Calculated properties

We ran r²SCAN on Sc₂Mg₃Co₃ (space group P3̄m1, #164) (remark: the magnetic order is undecided) and found that its largest atomic moment is 1.77 μB, its magnetisation is 0.27 T, its size of the spin polarisation at Fermi level is 30 % and its lead of parallel spins over the best other order is 0.0 meV per magnetic atom.
We ran r²SCAN+rVV10 on orthorhombic CoSe₂ and found that its largest atomic moment is 1.11 μB, its magnetisation is 0.23 T, its size of the spin polarisation at Fermi level is 100 % and its lead of parallel spins over the best other order is 70 meV per magnetic atom.
When MnIr₂O₅ (space group P4₂/mnm, #136) is calculated with r²SCAN+U, the largest atomic moment is 4.26 μB, the magnetisation is 0.40 T, the size of the spin polarisation at Fermi level is 51 % and the lead of parallel spins over the best other order is -37 meV per magnetic atom.
We ran r²SCAN on Cr₂W₂O₉ (space group P2₁/c, #14) and found that its largest atomic moment is 2.26 μB, its magnetisation is 0.00 T and its lead of parallel spins over the best other order is -43.8 meV per magnetic atom.
We ran r²SCAN on Mn₂Fe₂Co (space group I4/mmm, #139) and found that its largest atomic moment is 3.36 μB, its magnetisation is 0.00 T, its size of the spin polarisation at Fermi level is 0.00 % and its lead of parallel spins over the best other order is -85.3 meV per magnetic atom.
When LaNiInRuO₆ (space group P2/c, #13) is calculated with r²SCAN+U, the largest atomic moment is 1.67 μB, the magnetisation is 0.00 T and the lead of parallel spins over the best other order is -31 meV per magnetic atom.
When Mn₄Ir₃Al (space group P4/mmm, #123) is calculated with r²SCAN, the largest atomic moment is 3.70 μB, the magnetisation is 0.03 T, the size of the spin polarisation at Fermi level is 21 % and the lead of parallel spins over the best other order is -328 meV per magnetic atom.
When MnMoO4 (space group Pnma) is calculated with r²SCAN, the largest atomic moment is 4.05 μB, the magnetisation is 0.00 T and the lead of parallel spins over the best other order is -21 meV per magnetic atom.
We ran r²SCAN+U on YMnInO₅ (space group Pnma, #62) (remark: the magnetic order is undecided) and found that its largest atomic moment is 2.62 μB, its magnetisation is 0.00 T and its lead of parallel spins over the best other order is 0.0 meV per magnetic atom.
When FeSnSe₃ (space group P2₁/m, #11) is calculated with r²SCAN+rVV10 (remark: the magnetic order is undecided), the largest atomic moment is 3.24 μB, the magnetisation is 0.00 T, the size of the spin polarisation at Fermi level is 0.00 % and the lead of parallel spins over the best other order is -243 meV per magnetic atom.
When VPt₂Al₄ (space group R3̄m, #166) is calculated with r²SCAN, the largest atomic moment is 2.15 μB, the magnetisation is 0.27 T, the size of the spin polarisation at Fermi level is 33 % and the lead of parallel spins over the best other order is 21.1 meV per magnetic atom.
When Mn6AlSb (space group P4/mmm) is calculated with r²SCAN, the largest atomic moment is 4.04 μB, the magnetisation is 0.00 T and the size of the spin polarisation at Fermi level is 0.00 %.
When Gd₂SnO₄ (space group P2₁/c, #14) is calculated with r²SCAN+rVV10 (remark: the magnetic order is undecided), the largest atomic moment is 6.86 μB, the magnetisation is 0.00 T and the lead of parallel spins over the best other order is -3 meV per magnetic atom.
We ran r²SCAN+rVV10 on NiCoMnMo₄B₇N₇SeS₇Cl₆ (space group P3̄, #147) (remark: the magnetic order is undecided) and found that its largest atomic moment is 4.48 μB, its magnetisation is 0.00 T and its lead of parallel spins over the best other order is -3 meV per magnetic atom.
We ran r²SCAN on LiOsO4 (space group I-4m2) (remark: the magnetic order is undecided) and found that its largest atomic moment is 0.29 μB, its magnetisation is 0.00 T and its lead of parallel spins over the best other order is -1 meV per magnetic atom.
We ran r²SCAN+U on BaCoInO₄ (space group P1, #1) and found that its largest atomic moment is 2.88 μB, its magnetisation is 0.00 T and its lead of parallel spins over the best other order is -39 meV per magnetic atom.
When Co3Ni4Pt (space group P4/mmm) is calculated with r²SCAN, the largest atomic moment is 2.14 μB, the magnetisation is 1.20 T, the size of the spin polarisation at Fermi level is 64 % and the lead of parallel spins over the best other order is 68 meV per magnetic atom.
We ran r²SCAN+U on CoSnO₄ (space group Pbcn, #60) and found that its largest atomic moment is 0.98 μB, its magnetisation is 0.00 T and its lead of parallel spins over the best other order is -12 meV per magnetic atom.
When Fe₁₈O₂₅(OH)₄ (space group C2, #5) is calculated with r²SCAN+U+rVV10, the largest atomic moment is 3.91 μB, the magnetisation is 0.00 T and the lead of parallel spins over the best other order is -254 meV per magnetic atom.
When CrTh4O8 (space group P-4) is calculated with r²SCAN, the largest atomic moment is 2.98 μB, the magnetisation is 0.00 T, the size of the spin polarisation at Fermi level is 0.00 % and the lead of parallel spins over the best other order is -629.6 meV per magnetic atom.
When Nd₃Tb₃CrBiTe (space group P6̄, #174) is calculated with r²SCAN (remark: 4f moments left out), the largest atomic moment is 3.66 μB, the magnetisation is 0.05 T, the size of the spin polarisation at Fermi level is 20 % and the lead of parallel spins over the best other order is 109 meV per magnetic atom.
We ran r²SCAN+rVV10 on ScMnAl (space group P4/nmm, #129) and found that its largest atomic moment is 3.62 μB, its magnetisation is 0.00 T, its size of the spin polarisation at Fermi level is 0.00 % and its lead of parallel spins over the best other order is -131 meV per magnetic atom.
When Ti₂MnFeRuCu (space group P4/mmm, #123) is calculated with r²SCAN (remark: the magnetic order is undecided), the largest atomic moment is 3.73 μB, the magnetisation is 0.20 T, the size of the spin polarisation at Fermi level is 3 % and the lead of parallel spins over the best other order is -36 meV per magnetic atom.
We ran r²SCAN on CoRu₃ (space group P6₃/mmc, #194) and found that its largest atomic moment is 1.34 μB, its magnetisation is 0.00 T, its size of the spin polarisation at Fermi level is 0.00 % and its lead of parallel spins over the best other order is -36 meV per magnetic atom.
We ran r²SCAN on Co2GeS4 (space group I-42m) and found that its largest atomic moment is 2.20 μB, its magnetisation is 0.00 T and its lead of parallel spins over the best other order is -141 meV per magnetic atom.
When BaHfAl (space group Pmmn, #59) is calculated with r²SCAN (remark: the magnetic order is undecided), the largest atomic moment is 0.10 μB, the magnetisation is 0.01 T and the size of the spin polarisation at Fermi level is 0.00 %.
We ran r²SCAN on SrCoO₂ (space group Pca2₁, #29) and found that its largest atomic moment is 2.27 μB, its magnetisation is 0.00 T and its lead of parallel spins over the best other order is -54 meV per magnetic atom.
We ran r²SCAN on Ru₂AgGe (space group P6₃/mmc, #194) (remark: the magnetic order is undecided) and found that its largest atomic moment is 0.32 μB, its magnetisation is 0.13 T, its size of the spin polarisation at Fermi level is 31 % and its lead of parallel spins over the best other order is 1 meV per magnetic atom.
When Co₆GeSi (space group P4/mmm, #123) is calculated with r²SCAN, the largest atomic moment is 1.98 μB, the magnetisation is 1.18 T, the size of the spin polarisation at Fermi level is 29 % and the lead of parallel spins over the best other order is 130 meV per magnetic atom.
When V₂AuGe (space group P1, #1) is calculated with r²SCAN, the largest atomic moment is 1.65 μB, the magnetisation is 0.00 T and the size of the spin polarisation at Fermi level is 3 %.
We ran r²SCAN on CrZn (space group Fd3̄m, #227) and found that its largest atomic moment is 3.31 μB, its magnetisation is 0.00 T, its size of the spin polarisation at Fermi level is 0.00 % and its lead of parallel spins over the best other order is -369 meV per magnetic atom.
We ran r²SCAN on LiMn4C3 (space group P4/mmm) (remark: the magnetic order is undecided) and found that its largest atomic moment is 1.96 μB, its magnetisation is 0.00 T, its size of the spin polarisation at Fermi level is 0.00 % and its lead of parallel spins over the best other order is -1 meV per magnetic atom.